First-principles data

Compound, System, Method, Remark, Result
a parallel bilayer of WS2 on MoS2 sliding from AbA BcB to AbA CaC stacking, "sites lettered from the bottom, anions in capitals, strained to a common lattice", r2SCAN+rVV10, not checked against measurements, lattice constant 3.172 Å; biaxial strain of the MoS2 layer 0.03 %; biaxial strain of the WS2 layer -0.03 %; change in the electrostatic potential step (vacuum above minus below) 107.7 mV; switchable 2D polarization (half the magnitude of the change in the vertical dipole per area) 0.477 pC/m; interlayer binding energy (in AbA CaC stacking) 21.55 meV/Å²
antiparallel HfSe2 homobilayer switching from AbC AcB to AbC BaC stacking by interlayer sliding, "sites lettered from the bottom, anions in capitals", r2SCAN+rVV10, -, lattice constant (fixed at the lone layer's) 3.748 Å
a parallel bilayer of MoSe2 sliding from AbA BcB to AbA CaC stacking, "at +1% biaxial strain, sites lettered from the bottom, anions in capitals", r2SCAN+rVV10, not checked against measurements, lattice constant (fixed at the lone layer's with this strain) 3.335 Å; change in the electrostatic potential step (vacuum above minus below) 102.9 mV; switchable 2D polarization (half the magnitude of the change in the vertical dipole per area) 0.456 pC/m; interlayer binding energy 21.02 meV/Å²; sliding barrier 15.85 meV per unit cell; sliding barrier per area 1.645 meV/Å²
5-layer stack of MoS2 in AbA BcB CaC BcB CbC stacking, "sites lettered from the bottom, anions in capitals", r2SCAN+rVV10, -, lattice constant (fixed at the lone layer's) 3.171 Å
5-layer stack of WSe2 in AbA CaC AbA CaC AcA stacking, "sites lettered from the bottom, anions in capitals", r2SCAN+rVV10, -, lattice constant (fixed at the lone layer's) 3.303 Å
parallel bilayer of CdI2-type CaCl2 on InSe sliding from AbbA BcA to AbbA CaB stacking, "sites lettered from the bottom, anions in capitals, strained to a common lattice", LDA, not checked against measurements, lattice constant 3.962 Å; change in the electrostatic potential step (vacuum above minus below) -78.4 mV; switchable 2D polarization (half the magnitude of the change in the vertical dipole per area) 0.347 pC/m; sliding barrier (out of AbbA CaB stacking) 20.63 meV per unit cell; sliding barrier per area (out of AbbA CaB stacking) 1.517 meV/Å²; sliding barrier (out of AbbA BcA stacking) 13.04 meV per unit cell
5-layer stack of WS2 in AbA BcB AbA BcB CaC stacking, "sites lettered from the bottom, anions in capitals", LDA, not checked against measurements, lattice constant (fixed at the lone layer's) 3.131 Å; electrostatic potential step (vacuum above minus below) -159.3 mV; out-of-plane 2D polarization (positive upward) -1.410 pC/m
antiparallel bilayer of SnS2 on H-MoTe2 sliding from AbA BaC to AbA CbA stacking, "sites lettered from the bottom, anions in capitals, strained to a common lattice", rev-vdW-DF2, not checked against measurements, lattice constant 3.592 Å